1. model SiOCH: methylated a-SiO2, 2.8 Si-CH3 nm⁻², 1.4 OH nm⁻², pentakis(dimethylamido)tantalum adsorbed, 1.45 nm² cell: transition-state theory on optB88-vdW//r²SCAN+rVV10 (remark: not checked against measurements; one patch of a glass that a learned potential made; the slab may have a lower form) Arrhenius activation energy of molecular desorption at 250 °C 1.10 eV, log10[k_des,mol (s⁻¹)] at 150 °C 6.5, log10[k_des,mol (s⁻¹)] at 250 °C 9.0, log10[k_des,mol (s⁻¹)] at 350 °C 10.7, log10[k_des,mol (s⁻¹)] at 450 °C 11.9